DFT results

According to TM, MgScAuPt (P4mm) has an electronic DOS in a window of about ±0.2 eV centered on the Fermi energy of 0.443 states/eV per atom, a ⟨vF⟩ of 6.864 10⁵ m/s, an unscreened plasma energy averaged over polarisation directions of 6.414 eV, a bare in-plane plasma frequency ωp,ab of 6.234 eV, a c-axis unscreened plasma energy of 6.759 eV and an orientation-averaged ρλ product of 9.596 10⁻¹⁶ Ω m².
According to PET-OMAD-S (machine-learned potential), Sc₂Ni₂Ge (Immm) (biaxial ε∥ = +2%, (010) plane) has a minimum optical phonon frequency ω_min at the Γ point (imaginary modes negative) of 99.18 cm-1.
At the r2SCAN meta-GGA level, RbCdBiBr₃Cl₃ (P1) shows a Debye temperature from elastic constants of 113.6 K.
At the DFT (PBEsol) level, CaPbHf2O6 (Imm2) shows a minimum optical phonon frequency ω_min at the Γ point (imaginary modes negative) of -46.67 cm-1, a mean high-frequency relative permittivity of 5.435 and a directionally averaged long-wavelength refractive index of 2.331.
At the DFT (PBEsol) level, Ag2HgO4 (I41/a) (remark: doubtful: two programs disagree under PBEsol) shows a CBM effective mass of 2.80 mₑ.
As measured, unstrained ZnS (phase not stated) has a band gap of 3.54 eV (300 K, direct). At the r2SCAN meta-GGA level, ZnS (R3m) (biaxial ε∥ = +4.5%, (0001) plane) shows a theoretical energy band gap of 2.28 eV.
According to r2SCAN meta-GGA, Mg2PtO4 (Pbam) (remark: doubtful) has a reciprocal of the direction-averaged inverse hole effective mass of 3.121 mₑ.
According to MACE-MPA-0 (machine-learned potential), Zr₈Pt₂AgAu (I4/mmm) (biaxial ε∥ = -2.4%, (100) plane) (remark: without LO-TO splitting) has a maximum zone-center phonon frequency (no LO-TO splitting) of 221 cm-1.
At the DFT (PBEsol) level, Cd₂SnSiP₄ (I-4) (remark: without LO-TO splitting) shows a maximum zone-center phonon frequency (no LO-TO splitting) of 453 cm-1.
At the r2SCAN meta-GGA level, stannite Cu₂HgSnS₄ (-2.4% [100] uniaxial strain, lateral dimensions fixed) shows an energy relative to the unstrained structure of 3.583 meV atom⁻¹ and a stress along the uniaxial loading direction (positive for tension) of -2.265 GPa.
At the HSE12s level, Cd5SSe2Te2 (R3m) shows an electronic DOS in a window of about ±0.2 eV centered on the Fermi energy of 0.115 states/eV per atom.
According to DFT (PBEsol), CsCl-type RuSi (applied [110]–[001] shear of +3.38%) has a minimum optical phonon frequency ω_min at the Γ point (imaginary modes negative) of 199.8 cm-1.
According to HSE06 hybrid DFT, Cs₂AuCl (R3m) has a formation energy from the elements of -1.14 eV per atom.
When unstrained Cu3Sn (phase not stated) is measured, the band gap is 0 eV (a metal, no gap). According to HSE06 hybrid DFT, ε-Cu₃Sn (Pmmn) (applied [010]–[100] shear of +4.5%) has a theoretical energy band gap of 0.00 eV.
According to HSE06 hybrid DFT, YNiO₃ (R-3c) has a theoretical energy band gap of 0.00 eV.
According to rVV10, Zr₂InN (R-3m) has a theoretical energy band gap of 0.00 eV.